With rev-vdW-DF2, we obtain for the band of the symmetric N-H stretch of weakly hydrogen-bonded NH2 bonded to Si (7 modes per cell) at the reacting site before the step N-H* + MoF6 → N-MoF5* + HF on β-Si₃N₄(0001) functionalized with NH₂ at 6.0/nm² and NH at 6.0/nm² (A_cell = 1.5 nm²) (remark: such values missed their lab check in r2SCAN+rVV10) an intensity-weighted band center in the harmonic approximation of 3392 cm^-1.
Calculations on the band of the Si-O stretch of O bonded to Hf and Si (mixed with the Hf-O stretch of O bonded to Hf and Si; one mode per cell) at the reacting site before the step Hf-O-H* + ZrCl4 → Hf-O-ZrCl3* + HCl (earlier: HfCl4 binds at O-H and loses Cl as HCl, then H2O replaces the grafted group's Cl with OH, releasing HCl (three times)) on hydroxylated (101) face of α-cristobalite SiO₂ with 4.9 OH nm⁻² present as single silanols (A_cell = 1.6 nm²) with rev-vdW-DF2 (remark: such values missed their lab check in r2SCAN+rVV10) yield a wave number (harmonic) of 1021 cm^-1.